Crystal; Case; Theory; Remark; ¹⁷⁷Hf isotropic hyperfine parameter a_iso [MHz]; Axial hyperfine constant b of hafnium-177 with A∥ = a + 2b [MHz]
baddeleyite-type HfO2; Au dopant on a Hf site (AuHf), charge +2, spin 1/2, about C1 symmetry, nucleus: Hf with 7 O at 2.02 to 2.24 Å, 2.15 Å from the atom with the most spin; PBEsol on HSE06 geometries; the isotropic part lacks core polarization; -13.2; -0.47